Compound & Space group & System & Method & Remark & Result \\
\hline
dissociative attachment (e + FeCl → Fe + Cl⁻, gas phase) & - & - & ωB97M-V//ωB97X-D3(BJ) & not checked against measurements; a ground state's spin is unsure & thermochemical threshold energy at 0 K -0.25 eV \\
bixbyite In$_2$O$_3$ & Ia-3, #206 & substitutional S impurity at the O site, spin state with total moment 0 μB for defect charge +4 and 1 μB for defect charge +3, metastable form of the defect at charge +4 & DD-r2SCAN & the same atoms are lower as another defect; one charge is never the lowest (negative U) & mass-weighted displacement ΔQ between the charge states (+4/+3) 7.59 amu^½ Å; largest displacement of an atom between the charge states (+4/+3) 0.86 Å \\
the reaction TiI4* + AlH3* → AlH3I* + TiI3* on Al-terminated γ-TiAl(110) & - & - & harmonic transition-state theory on optB88-vdW//rev-vdW-DF2 & the same calculation in rev-vdW-DF2 missed its lab check on barriers; an adsorbed state has a lower form, perhaps behind a barrier; only an estimate, as no saddle converged; further bonds break past the saddle & log10 of the forward rate constant in s⁻¹ (200 °C, per site at unit coverages) 11.3; log10 of the forward rate constant in s⁻¹ (300 °C, per site at unit coverages) 11.3; log10 of the forward rate constant in s⁻¹ (400 °C, per site at unit coverages) 11.3 \\
vacancy-compensated Y-doped Pca2₁ ZrO$_2$, Y on 6.25% of cation sites and vacancies on 1.56% of O sites & - & film constrained in plane to the (001) net of the polar phase, biaxially strained by -3%, own lowest-energy orientation, alloy modeled by one Zr$_{30}$Y$_2$O$_{63}$ SQS & r2SCAN+rVV10 & not checked against measurements & energy relative to the polar Pca21 film -61.0 meV per formula unit \\
gaseous [LaF3]2 & - & - & PBE0-D3(BJ) & - & shortest La-F distance (centre to ligand) 2.095 Å; longest La-F distance (centre to ligand) 2.353 Å; intrinsic atomic orbital charge on the central La 1.55 e; Bader charge on the central La 2.32 e; distance between the two central atoms 3.839 Å \\
intermediate in the aqueous cleavage of the Si-O bond of Si(OH)-O at a corner of the cage Si4O6, whose other corners bear H (a cluster model of SiO2) by F⁻ & - & 3 further explicit waters, etchant at 1 mol/L, associative path; at this point: adduct & B3LYP-D4/C-PCM & - & Si-O distance (bond to the leaving group) 1.711 Å; Si-F distance (new bond) 1.692 Å; angle between the new bond and the bond to the leaving group 91 degrees \\
Si(111) whose top-layer Si atoms each carry one H & - & etch step (*Si)GeHF2 → *SiH + GeF2(g) (GeF2 leaving), in-plane supercell area: 1.15 nm2 & r2SCAN+rVV10 & this method missed its lab check on barriers & activation barrier 1.87 eV; reverse barrier (from the adsorbed products) 1.44 eV \\
free pair of neutral rhodium atoms & - & lowest-lying state found, unrestricted orbitals & scalar-relativistic LDA & unlike r2SCAN's & net number of unpaired spins (1.2 Å apart) 0.00; net number of unpaired spins (1.3 Å apart) 0.00 \\